Calculated properties

According to r2SCAN+SOC, monoclinic GaAl3P2Sb2 (Cm) has a hole effective mass (harmonic mean over directions) of 0.225 mₑ.